First-principles data

bulk diffusion of C in Mo
functional: PBEsol
remark: the same calculation in r2SCAN missed its lab check
energy of the substitutional C above the most stable state of C there: 1.29 eV
energy of the interstitial C above the most stable state of C there: 0.00 eV

carbon diffusion along the (101̄3)[12̄10] symmetric tilt grain boundary in hexagonal close-packed ruthenium
functional: RPBE
remark: the same calculation in r2SCAN missed its lab check
energy of the substitutional C above the most stable state of C there: 2.57 eV
energy of the interstitial C above the most stable state of C there: 0.00 eV

C diffusion along the coincidence interface of Ru(0001) with β-Si3N4(0001), near-coincidence 25:3 cell, rotated through 30°, Si₃N₄ layer under 2.6% and 2.6% in-plane strain
functional: PBEsol
remark: the same calculation in r2SCAN missed its lab check; an idealized interface
energy of the substitutional C above the most stable state of C there: 1.39 eV
energy of the interstitial C above the most stable state of C there: 0.00 eV

carbon interfacial diffusion at the coincidence-lattice interface of Ir(111) against N-terminated WC-type TaN(0001), near-coincidence 16:13 cell, rotated through 13.9°, TaN layer under 2.7% and 2.7% in-plane strain
functional: r2SCAN
remark: this method missed its lab check; an idealized interface
energy of the substitutional C above the most stable state of C there: 0.00 eV
energy of the interstitial C above the most stable state of C there: 0.56 eV